r2SCAN predicts that Os₂V₂H₃ in Pbam has a shear modulus of 175 GPa and a modulus of elasticity of 439 GPa.
r2SCAN+rVV10 gives FeY₂S₄ in Cmc2₁ a magnetic moment of 0.00 μB per atom.
r2SCAN predicts that Zn₃MgS₄ in P4̄m2 has a theoretical density of 3.56 g/cm^3 and a cohesive energy of the solid of 3.38 eV atom⁻¹.
r2SCAN+U gives Ni2TaO4 in P2/m a shear modulus of 34 GPa and a modulus of elasticity of 93 GPa.
r2SCAN gives Re₂MoNaO₆ in P1̄ a theoretical density of 8.86 g/cm^3, a decomposition energy (negative if stable) of 68 meV atom⁻¹ and a total DOS at the Fermi energy of 0.10 per eV per atom.
PBEsol gives Os₃Bi₃O₁₁ in Pn3̄ (remark: the magnetic order is undecided) a magnetic moment of 0.03 μB per atom.
r2SCAN predicts that MnBaSbSe₄ in P4/nbm has a volume per atom of 31.4 Å^3/atom.
r2SCAN gives Al₈Fe₇ in C2/m a bulk modulus B of 138 GPa.
r2SCAN+U gives Ti₂La₄O₉ in P2/c a bulk modulus B of 125 GPa.
r2SCAN gives Rh₂NiSr₂ in P3̄m1 a theoretical band gap of 0.00 eV.
r2SCAN predicts that NbTa₄Ti₅Cu₅O₂₅ in Pnma has a bulk modulus B of 152 GPa.
r2SCAN gives GdOs3B2 in P6/mmm a ΔHf of -0.34 eV atom⁻¹.
r2SCAN+U gives Ni2FeF7 in P21/c a ΔHf of -2.43 eV atom⁻¹.
r2SCAN predicts that In₃Ti₉O₂ in C2/m has a theoretical density of 6.12 g/cm^3, a decomposition energy (negative if stable) of 38 meV atom⁻¹, a cohesive energy of the solid of 4.90 eV atom⁻¹ and a total DOS at the Fermi energy of 0.45 per eV per atom.
r2SCAN gives Sc₂PdBaO₆ in P1̄ a magnetic moment of 0.00 μB per atom.
r2SCAN predicts that NbLaO in P4/nmm has a volume per atom of 17.5 Å^3/atom.
r2SCAN+U+rVV10 predicts that NaFeO₄Se in Pbca has a magnetic moment of 0.00 μB per atom.
r2SCAN+rVV10 gives Cu₂Se₃ in Pbam (non-spin-polarized) a theoretical density of 5.89 g/cm^3, a cohesive energy of the solid of 3.41 eV atom⁻¹ and a total DOS at the Fermi energy of 0.463 per eV per atom.
AMSET (on r2SCAN's bands) gives In₁₂P₁₀S₃ in R3 (light: lamp, lifetime: 1, gap: HSE06, bands: semilocal) an electron mobility (μe) of the cell's absorber of 1062.1 cm²/Vs and a hole drift mobility in the PV cell of 82.6 cm²/Vs.
r2SCAN predicts that Al₃O₅ in Immm has a volume per atom of 9.0 Å^3/atom.
r2SCAN+rVV10 predicts that BaAgCuSiSe4 in I-4 has a shear modulus of 17 GPa and a modulus of elasticity of 45 GPa.
HSE06 gives AlSrC₂ in R3̄m a theoretical band gap of 1.50 eV.
r2SCAN gives HfMg₄N₄ in P1̄ a magnetic moment of 0.00 μB per atom.
PET-MAD, harmonic, on a structure that the potential relaxed and DFT didn't gives ZnSrS₂ in Pnma a minimum optical mode frequency at Γ from a machine-learning force field (MLFF, imaginary modes negative) of 39 1/cm, a MLIP highest zone-center phonon frequency without the non-analytical correction of 365 1/cm, a MLIP-predicted frequency of the softest cell-doubling mode (negative for an unstable mode) of 27 1/cm, an imaginary soft-mode frequency from an ML potential (most negative value, 0 if none) of 0 1/cm, a MLIP maximum phonon frequency of 370 1/cm and a first moment of the normalised phonon DOS from a machine-learned potential of 173 1/cm.
r2SCAN predicts that ReSi₁₈N₃₀H₁₁ in P1 has a magnetic moment of 0.00 μB per atom.
r2SCAN+rVV10 gives MoYSe₃ in C2/m a theoretical density of 6.46 g/cm^3, a decomposition energy (negative if stable) of 79 meV atom⁻¹ and a cohesive energy of the solid of 5.05 eV atom⁻¹.
PBEsol+DMFT at 600 K with a fixed double counting, paramagnetic predicts that Sc3Co3GaGe2 in P-62m (double counting: fixed, kelvin: 600) has a DMFT spectral gap in the paramagnetic state of 0.0 eV, a DMFT mass enhancement of 1.60, a Sommerfeld coefficient γ per formula unit from DMFT of 22.3 mJ/(mol K²), a DMFT long-time local moment along one axis in the paramagnetic state, maximum over sites of 0.40 Bohr magnetons and a maximum instantaneous local moment along a single axis (DMFT) of 1.51 Bohr magnetons.
r2SCAN predicts that Pt₅CrNb in Amm2 has a magnetic moment of 0.01 μB per atom.
r2SCAN gives MgSi₅ in Cmcm a volume per atom of 20.4 Å^3/atom.
r2SCAN gives W₂TaN₅ in Cmcm a ΔHf of -0.41 eV atom⁻¹.
r2SCAN predicts that CoCaN in P4₂/mmc has a maximum on-site magnetic moment of 1.40 Bohr magnetons, a μ0M of 0.00 T and a lowest energy among non-FM spin configurations, referenced to FM of -241 meV per magnetic atom.
r2SCAN predicts that Ga₂Zn₃Mn₄ in I4/mmm has a theoretical density of 7.03 g/cm^3, a cohesive energy of the solid of 2.62 eV atom⁻¹ and a total DOS at the Fermi energy of 0.638 per eV per atom.